{"compound": "non-crystalline InGaZnO4", "system": "O atom (bonded to 1 In, 2 Ga and 1 Zn; 3.53 Å from the defect) at an O vacancy holding one H (charge -1; as H on metal; the missing O was bonded to 3 In and 1 Ga; nearest metals In at 1.6 Å, In at 1.8 Å, In at 2.2 Å, Zn at 3.5 Å and Ga at 3.6 Å)", "method": "r²SCAN", "remark": "not checked against measurements; a learned potential made the glass; metals trap two of the electrons, and in HSE06 such forms are almost never as stable as charge +1; without the cell's charged background, about 0.2 eV higher per unit of positive charge; with the core hole its sign may differ", "initial-state O 1s binding-energy shift (relative to its element's mean in the defect-free film) [eV]": -0.04, "initial-state O 1s binding-energy shift (relative to the same atom without the defect) [eV]": 0.16}